Crystal	Symmetry	Case	Functional	Remark	Work function [eV]
ZrCoNiSi2	I-4m2	(100) surface, 7.4 Å film	DFT-LDA	-	4.6
CrFeTe2	P-3m1	(11-20) face, 6.0 Å slab	DFT-LDA	-	4.4
GaBNSb	P3m1	(11-20) face, 8.6 Å slab	MS2	-	4.4
ordered Hf1.5Ti0.5N	Amm2	(0 1 0) face, 11.2 Å slab	revPBE	-	2.9
V2N3	P-3m1	(10-10) face, 9.6 Å slab	r²SCAN	-	3.6
IrRhPd2	C2/m	(0 1 0) face, 6.8 Å slab	GGA-PBEsol	-	4.9
HfTi3N2	Amm2	(010) surface, 13.9 Å film	GGA-PBEsol	-	3.6
LiPd2Cu	Fm-3m	(1 1 0) face, 10.6 Å slab	GGA-PBE	-	4.6
TaSiC2	R3m	(11-20) face, 8.0 Å slab	GGA-PBE	-	3.9
ordered FeGe0.5Si0.5	Pmn21	(0 1 0) face, 5.5 Å slab	GGA-PBEsol	-	4.8
NbWMo2S8	Pm	sheet, 2 layers	PBE+D3(BJ)	-	5.9
Si2CGe	P-4m2	(1 0 0) face, 5.2 Å slab	r²SCAN	doubtful	4.8
WMo3	C2/m	(100) surface, 13.3 Å film	GGA-PBEsol	-	4.7
Ta2W2Mo	Cm	(0 1 0) face, 4.5 Å slab	LDA+SOC	-	4.8
WGe2	I4/mmm	(0 0 1) face, 8.2 Å slab	GGA-PBEsol	-	4.6
B2 VFe	-	(1 1 0) face, 6.0 Å slab	DFT-LDA	-	4.8
orthorhombic CoTe2	Pnnm	(010) surface, 15.7 Å film	GGA-PBE	-	4.7
ordered Sc0.8Al0.2N	C2/m	(1 0 0) face, 9.0 Å slab	GGA-PBEsol	-	3.4
AuSn2	Fm-3m	(1 1 1) face, 3.8 Å slab	DFT-LDA	-	4.4
Zr3Cd	-	(111)-oriented slab, thickness of about 8 Å, with substitution of the outermost Cd by Tl	GGA-PBE	-	4.0
MgCuAl2	Cmcm	(0 0 1) face, 3.5 Å slab	r²SCAN	-	4.2
LiAuAsCl	Pmmn	(0 1 0) face, 14.3 Å slab	GGA-PBE	-	4.9
AlB2-type YB2	-	(11-20) face, 9.8 Å slab	r²SCAN	-	3.0
ordered NbAs0.5P0.5	Imm2	(0 1 0) face, 5.1 Å slab	GGA-PBEsol	-	4.5